Task: estimate the binary-encounter-Bethe (BEB) theory on G0W0 levels//ωB97X-D3(BJ) result for gaseous YEt2(OH) (name: diethyl(hydroxo)yttrium) (remark: not checked against measurements).
Answer: total electron impact ionisation cross-section at 50 eV 19.4 Å², total electron impact ionisation cross-section at 70 eV 20.2 Å², total electron impact ionisation cross-section at 100 eV 19.5 Å², total electron impact ionisation cross-section at 200 eV 15.3 Å², total electron impact ionisation cross-section at 500 eV 8.92 Å² and total electron impact ionisation cross-section at 1000 eV 5.39 Å²

Q: What does binary-encounter-Bethe (BEB) theory on G0W0 levels//ωB97X-D3(BJ) give for gaseous Fe(C4H6)(CO) (name: (butadiene)(carbonyl)iron) (remark: not checked against measurements; spin-contaminated)?
A: The total electron impact ionisation cross-section at 50 eV is 16.7 Å², the total electron impact ionisation cross-section at 70 eV is 18.0 Å², the total electron impact ionisation cross-section at 100 eV is 17.9 Å², the total electron impact ionisation cross-section at 200 eV is 14.9 Å², the total electron impact ionisation cross-section at 500 eV is 9.25 Å² and the total electron impact ionisation cross-section at 1000 eV is 5.75 Å².

Q: What does binary-encounter-Bethe (BEB) theory on G0W0 levels//ωB97X-D3(BJ) give for gaseous Sn(NMe2)4 (name: tetrakis(dimethylamido)tin (TDMASn)) (remark: not checked against measurements)?
A: The total electron impact ionisation cross-section at 50 eV is 37.2 Å², the total electron impact ionisation cross-section at 70 eV is 39.1 Å², the total electron impact ionisation cross-section at 100 eV is 37.8 Å², the total electron impact ionisation cross-section at 200 eV is 29.7 Å², the total electron impact ionisation cross-section at 500 eV is 17.3 Å² and the total electron impact ionisation cross-section at 1000 eV is 10.4 Å².

Task: estimate the binary-encounter-Bethe (BEB) theory on G0W0 levels//ωB97X-D3(BJ) result for gaseous V(NH2)3 (name: triamidovanadium) (remark: not checked against measurements).
Answer: total electron impact ionisation cross-section at 50 eV 12.7 Å², total electron impact ionisation cross-section at 70 eV 13.5 Å², total electron impact ionisation cross-section at 100 eV 13.3 Å², total electron impact ionisation cross-section at 200 eV 10.8 Å², total electron impact ionisation cross-section at 500 eV 6.51 Å² and total electron impact ionisation cross-section at 1000 eV 3.99 Å²